DFT results

monoclinic Sc5AsTe5 (C2/m, No. 12) by r2SCAN+rVV10 → shear modulus 41 GPa, Young's modulus 100 GPa
tetragonal NaGa4 (I4/mmm, No. 139) by DFT (r2SCAN) → shear modulus 27 GPa, Young's modulus 68 GPa
CdAu2O4 (I41/a) by r2SCAN+U → shear modulus 50 GPa, Young's modulus 132 GPa
LaNb7O12 (P21/c) by DFT (r2SCAN) → shear modulus 96 GPa, Young's modulus 244 GPa
orthorhombic Ti2ZnN (Cmcm, No. 63) by DFT (r2SCAN) → shear modulus 111 GPa, Young's modulus 273 GPa
ScCrTeO6 (P-31c) by r2SCAN+U → shear modulus 97 GPa, Young's modulus 246 GPa
trigonal NaZr3Te6 (P-31m, No. 162) by DFT (r2SCAN) → shear modulus 15 GPa, Young's modulus 36 GPa
rhombohedral NaInNb(PO4)3 (R-3, No. 148) by DFT (r2SCAN) → shear modulus 47 GPa, Young's modulus 115 GPa
tetragonal Er2TeO6 (P42/mnm, No. 136) by DFT (r2SCAN) → shear modulus 81 GPa, Young's modulus 211 GPa
GaAs by DFT (r2SCAN) → shear modulus 48 GPa, Young's modulus 117 GPa; vs experiment: shear modulus = 46.6 GPa, Young's modulus = 120.4 GPa (zincblende, isotropic polycrystal average)
monoclinic Zn2ZrO4 (C2/m, No. 12) by DFT (r2SCAN) → shear modulus 46 GPa, Young's modulus 122 GPa
cubic Y4PtAl (F-43m, No. 216) by DFT (r2SCAN) → shear modulus 28 GPa, Young's modulus 74 GPa